DFT results

- Mg_Al near the a-Al2O3/a-InGaZnO4 interface, 0.5 Å into the amorphous Al2O3 from interface 2, at a site bonded to 4 O: hybrid DFT (HSE06) (remark: one site in one model; involves a charge at which the stack's own anions bond to each other; this method missed its lab check) transition level above valence band of amorphous InGaZnO4 (+1/-1) 1.19 eV, transition level below conduction band of amorphous InGaZnO4 (+1/-1) 1.43 eV, transition level above valence band of amorphous Al2O3 (+1/-1) 1.04 eV, transition level below conduction band of amorphous Al2O3 (+1/-1) 4.40 eV
- C on O's site with added H near the interface of amorphous HfO2 on amorphous InGaZnO4, 6.7 Å into the amorphous InGaZnO4 from interface 1: TASK (remark: one site in one model; the glass itself may hold the carrier; the passivant doesn't stay bonded at the defect; a nearby site is lower; a lower state of another sort isn't counted; includes a wider rearrangement of the stack; an unsure charge correction; the same calculation in HSE06 missed its lab check) transition level above valence band of amorphous InGaZnO4 (+7/-1) 1.59 eV
- (C_O + H) near the a-SiO2/a-InGaZnO4 interface (model 2), 1.9 Å into the amorphous InGaZnO4 from interface 1: DFT (r2SCAN) (remark: one site in one model; a metastable level in HSE06; the glass itself may hold the carrier; includes a wider rearrangement of the stack; an unsure charge correction; its depth differs with its charge; the same calculation in HSE06 missed its lab check) transition level above valence band of amorphous InGaZnO4 (+4/+3) 1.12 eV